Q: What does SCAN+rVV10 give for hexagonal Sc$_{6}$PtSe$_{2}$ (space group P$\bar{6}$2m, No. 189) (remark: doubtful: it includes the strain energy of another functional's geometry)?
A: The ΔH$_{f}$ is -1.1 eV per atom.

Task: estimate the DFT-LDA result for hexagonal Ti$_{3}$Cu$_{2}$In$_{3}$ (space group P$\bar{6}$2m, No. 189) (remark: doubtful: it includes the strain energy of another functional's geometry).
Answer: ΔH$_{f}$ -0.2 eV per atom

Q: What does DFT (PBEsol) give for ZrWCrC (space group P-6m2)?
A: The ΔH$_{f}$ is 0.0 eV per atom.

Q: What does SCAN+rVV10 give for tetragonal ScAsTe (space group P4/nmm, No. 129)?
A: The ΔH$_{f}$ is -1.1 eV per atom.

Q: What does LAK give for cubic NbCo$_{2}$Pt (space group Fm$\bar{3}$m, No. 225)?
A: The ΔH$_{f}$ is -0.2 eV per atom.

Q: What does DFT (PBEsol) give for PuSb (space group P63/mmc) (remark: doubtful)?
A: The ΔH$_{f}$ is -0.6 eV per atom.
As measured, PuSb (Fm-3m) has a formation enthalpy of -150 kJ/mol (298 K).

Q: What does r2SCAN meta-GGA give for orthorhombic Cu$_{2}$SnS$_{2}$Te (space group Imm2, No. 44)?
A: The ΔH$_{f}$ is -0.3 eV per atom.

Q: What does WC give for rhombohedral Sc$_{3}$GaAl$_{3}$N$_{7}$ (space group R3m, No. 160) (remark: doubtful: it includes the strain energy of another functional's geometry)?
A: The ΔH$_{f}$ is -1.7 eV per atom.